CHGNet 0.3.0 (machine-learned potential) run on 2H-SiC, biaxial ε_∥ = -0.75%, (0001) plane finished: strain energy = 1.068 meV per atom, average in-plane stress (tensile positive) = -2.324 GPa
rigid-ion Morse (force field) run on ZrTiO4 [#119], biaxial ε_∥ = +1%, (001) plane finished: strain energy = 3.222 meV per atom, average in-plane stress (tensile positive) = 3.954 GPa
PET-OMat-S (machine-learned potential) run on Pb2HfTiO6 [#99], biaxial ε_∥ = -1%, (001) plane finished: strain energy = 1.523 meV per atom, average in-plane stress (tensile positive) = -1.636 GPa
DFT-PBEsol run on Ga2AlBN4 [#6], biaxial ε_∥ = -3%, (001) plane finished: strain energy = 26.34 meV per atom, average in-plane stress (tensile positive) = -14.92 GPa
rigid-ion Morse (force field) run on Ba3Ti2SnO9 [#35], uniaxial ε_[010] = +2.4%, ε_⊥ = 0 (remark: doubtful) finished: strain energy = 6.790 meV per atom, uniaxial stress (tension positive) = 6.669 GPa
PET-MAD-S 1.6 (machine-learned potential) run on InBAsSb [#25], biaxial ε_∥ = -0.5%, (001) plane (remark: doubtful: it relaxed to a cell whose proportions differ from the given one's by over 8%) finished: strain energy = 0.329 meV per atom, average in-plane stress (tensile positive) = -0.470 GPa
rigid-ion Morse (force field) run on BaSrZr2O6 [P4/mmm], +2.4% uniaxial strain along [001], other dimensions held finished: strain energy = 9.161 meV per atom, uniaxial stress (tension positive) = 7.963 GPa
MACE-MPA-0 (machine-learned potential) run on Ni6AuCu2Sn3 [Immm], -1% biaxial strain in the (100) plane finished: strain energy = 1.995 meV per atom, average in-plane stress (tensile positive) = -2.366 GPa
GFN1-xTB (tight binding) run on W2SSe3 [P3m1], +0.75% biaxial strain in the (0001) plane finished: strain energy = 1.346 meV per atom, average in-plane stress (tensile positive) = 1.545 GPa
DFT-PBEsol run on GaAlO3 [#8], biaxial ε_∥ = +2%, (001) plane finished: strain energy = 8.424 meV per atom, average in-plane stress (tensile positive) = 6.999 GPa
SevenNet-0+D3(BJ) (machine-learned potential) run on NaHSeO4 [#14], uniaxial strain ε = +2.4% along [001] finished: strain energy = 0.704 meV per atom, uniaxial stress (tension positive) = 0.716 GPa
DFT-PBEsol run on HfZrO4 [I-4m2], +1.5% shear strain between [110] and [001] finished: strain energy = 0.202 meV per atom, shear stress = 0.324 GPa
DFT-PBE run on ZnIn2S4, nanosheet, +3% uniaxial strain along the shortest lattice vector, other dimensions fixed finished: strain energy = 5.348 meV per atom, uniaxial stress (tension positive) = 2.858 N/m
PET-MAD-S 1.6 (machine-learned potential) run on Ni3C [Pnma], +2.4% uniaxial strain along [001] finished: strain energy = 3.575 meV per atom, uniaxial stress (tension positive) = 5.247 GPa
DFT (LDA) run on CdTe, uniaxial strain ε = -3% along [111] finished: strain energy = 4.907 meV per atom, uniaxial stress (tension positive) = -1.517 GPa
AM05 run on YLuO3 [#156], uniaxial ε_[0001] = +2.4%, ε_⊥ = 0 finished: strain energy = 3.922 meV per atom, uniaxial stress (tension positive) = 4.242 GPa
MACE-MPA-0 (machine-learned potential) run on Sn6Ge3Si [R3m], +1.6% biaxial strain in the (0001) plane, other dimensions held finished: strain energy = 4.662 meV per atom, average in-plane stress (tensile positive) = 1.480 GPa
DFT-PBEsol run on Ta3VN4O4 [Cm], -3% uniaxial strain along [010] finished: strain energy = 9.926 meV per atom, uniaxial stress (tension positive) = -7.822 GPa
DFT-PBEsol run on MgCdZn4O6 [#10], +1.6% biaxial strain parallel to (001), zero out-of-plane strain finished: strain energy = 5.965 meV per atom, average in-plane stress (tensile positive) = 5.969 GPa
rigid-ion Morse (force field) run on SnGeSi4O12 [#5], biaxial ε_∥ = +2%, (001) plane finished: strain energy = 2.677 meV per atom, average in-plane stress (tensile positive) = 1.463 GPa
rigid-ion Morse (force field) run on BaSrZrTiO6 [#216], biaxial ε_∥ = -1%, (001) plane finished: strain energy = 2.549 meV per atom, average in-plane stress (tensile positive) = -3.107 GPa
DFT-PBEsol run on BaPCl [Cc], -3% biaxial strain in the (001) plane finished: strain energy = 9.179 meV per atom, average in-plane stress (tensile positive) = -1.681 GPa
DFT-PBEsol run on Ag2Al2SeS3 [#5], biaxial ε_∥ = -3%, (001) plane finished: strain energy = 9.858 meV per atom, average in-plane stress (tensile positive) = -2.393 GPa
MACE-MPA-0 (machine-learned potential) run on CaTaFe4 [#216], biaxial ε_∥ = +3%, (001) plane finished: strain energy = 11.56 meV per atom, average in-plane stress (tensile positive) = 4.020 GPa